Computed values

crystal  system  theory  remark  result
the gas-phase reaction ZrCp(OH)3 → ZrCp(OH)2 + OH  -  r2SCAN-D4//PBE0-D3(BJ)  not checked against measurements  bond dissociation enthalpy at 298 K 481.1 kJ/mol
gas-phase reaction MoFCl4 → MoCl4 + F  -  PBE0-D3(BJ)  -  bond dissociation enthalpy at 298 K 314.2 kJ/mol; reaction entropy at 298 K and 1 bar 134 J/(mol K)
gas-phase reaction TaHF4 → TaHF3 + F  -  ωB97M-V//PBE0-D3(BJ) in PySCF  -  bond dissociation enthalpy at 298 K 580.3 kJ/mol
the gas-phase reaction GaF3(OH2) → GaF3 + H2O  -  ωB97M-V//PBE0-D3(BJ)  this method missed its lab check  bond dissociation enthalpy at 298 K 101.5 kJ/mol; Gibbs energy of reaction at 298 K and 1 bar 65 kJ/mol; Gibbs energy of reaction at 500 K and 1 bar 39 kJ/mol; Gibbs energy of reaction at 700 K and 1 bar 15 kJ/mol
gas-phase reaction Zn(acac)2(CO) → Zn(acac)2 + CO  acac: acetylacetonato  ωB97M-V//PBE0-D3(BJ)  not checked against measurements; a ligand is only loosely held  bond dissociation enthalpy at 298 K 7.7 kJ/mol; Gibbs energy of reaction at 298 K and 1 bar -20 kJ/mol; Gibbs energy of reaction at 500 K and 1 bar -42 kJ/mol; Gibbs energy of reaction at 700 K and 1 bar -64 kJ/mol
gas-phase reaction ZnMe(acac) → ZnMe + acac  acac: acetylacetonato  CCSD(T)//PBE0-D3(BJ)  not checked against measurements  bond dissociation enthalpy at 298 K 423.6 kJ/mol
gas-phase reaction Ti(tBu)(OMe)3 → Ti(OMe)3 + tBu  -  r2SCAN-D4//PBE0-D3(BJ)  -  bond dissociation enthalpy at 298 K 199.3 kJ/mol
the gas-phase reaction SbMeCl2 → SbCl2 + Me  -  ωB97M-V//PBE0-D3(BJ)  -  bond dissociation enthalpy at 298 K 247.5 kJ/mol; Gibbs energy of reaction at 298 K and 1 bar 202 kJ/mol; Gibbs energy of reaction at 500 K and 1 bar 171 kJ/mol; Gibbs energy of reaction at 700 K and 1 bar 140 kJ/mol